DFT results

When the N-N pair (N_i–N_i) in α-GaN (charge 0, C1 symmetry, local vibrational mode: the 6th highest of 7 found about its light atoms, shared by the defect's N and N, in a phonon gap) is calculated with DFT (r2SCAN), the proportion of the vibrational mode's kinetic energy carried by the other atom of the defect's N pair is 0.32, the fractional contribution of one of the defect's two nitrogen atoms to the kinetic energy of the mode is 0.20, the fraction of the mode's kinetic energy on one N atom 1.36 Å from the defect N atom is 0.11, the squared amplitude of the normalized mass-weighted eigenvector on a Ga atom 1.95 Å from the defect N is 0.07, the mode kinetic energy fraction on the larger contributor of 2 nearby Ga atoms is 0.06 and the kinetic energy distribution (KED) fraction for one nitrogen atom in the vicinity of the defect is 0.04.